{"compound": "rhombohedral HNaSeZn", "space_group": "R-3m", "method": "GGA-PBEsol", "enthalpy of formation [eV atom⁻¹]": -0.57}
{"compound": "trigonal CMo10Si6", "space_group": "P-31m", "method": "GGA-PBEsol", "enthalpy of formation [eV atom⁻¹]": -0.41}
{"compound": "cubic AuF6KNaRb", "space_group": "F-43m", "method": "LAK", "enthalpy of formation [eV atom⁻¹]": -2.34}
{"compound": "TiZn7", "space_group": "Fm-3m", "method": "PET-OMAD-S (machine-learned potential)", "enthalpy of formation [eV atom⁻¹]": -0.07}
{"compound": "orthorhombic BaCaO6Sn2", "space_group": "Amm2", "method": "SevenNet-l3i5 (machine-learned potential)", "enthalpy of formation [eV atom⁻¹]": -2.13}
{"compound": "Sc2TeS", "space_group": "P4/mmm", "method": "r2SCAN-L", "enthalpy of formation [eV atom⁻¹]": -1.44}
{"compound": "tetragonal HfMn4Sc", "space_group": "P4/mmm", "method": "RPA@PBEsol", "remark": "doubtful: it includes the strain energy of another functional's geometry", "enthalpy of formation [eV atom⁻¹]": 0.06}
{"compound": "monoclinic AuNaTe2", "space_group": "C2/m", "method": "GGA-PBEsol", "enthalpy of formation [eV atom⁻¹]": -0.39}